## Ba2ScTaO6 in Pmm2, biaxially strained by -2% in the (010) plane
PBEsol results
unit-cell edge length a: 4.002 angstrom
lattice constant b: 8.381 angstrom
cell length c: 4.009 angstrom
ρ: 7.368 g/cm³
mean NN distance: 2.144 angstrom
d_min(O–first shell): 1.964 angstrom

## tungsten triselenide (WSe3) in P6/mmm, at 8 GPa
r2SCAN results
unit-cell edge length a: 9.185 angstrom
cell length c: 4.758 angstrom
ρ: 6.030 g/cm³
mean NN distance: 2.397 angstrom
⟨dNN⟩ (Se site, 2-fold coordination): 2.403 angstrom

## Co15Al4 in P4/mmm
PBEsol results
unit-cell edge length a: 3.546 angstrom
cell length c: 16.95 angstrom
ρ: 7.731 g/cm³
mean NN distance: 2.434 angstrom

## ordered In0.25Ga0.75N in Cm
PBE results
unit-cell edge length a: 12.20 angstrom
lattice constant b: 3.304 angstrom
cell length c: 5.744 angstrom
ρ: 6.163 g/cm³
mean NN distance: 1.990 angstrom
angle between the a and c axes of the conventional cell: 117.8 °

## Li4Co3AlO8 in R-3m
PBE+U results
unit-cell edge length a: 5.650 angstrom
cell length c: 14.21 angstrom

## TiReS3Se in P3m1, at 6 GPa
PBE+D3(BJ) results
unit-cell edge length a: 3.216 angstrom
cell length c: 11.22 angstrom
ρ: 6.761 g/cm³
mean NN distance: 2.398 angstrom
d_min(S–first shell): 2.367 angstrom
maximum first-shell S–neighbour separation r_max: 2.385 angstrom

## ordered Zr0.25Ti0.75O2 in C222, biaxially strained by -1.2% in the (100) plane
PBEsol results
unit-cell edge length a: 5.480 angstrom
lattice constant b: 9.775 angstrom
cell length c: 5.349 angstrom
ρ: 4.205 g/cm³
mean NN distance: 1.937 angstrom
d_min(O–first shell): 1.906 angstrom

## Mn4Co11Ge5 in R-3m
PBE results
unit-cell edge length a: 4.046 angstrom
cell length c: 49.59 angstrom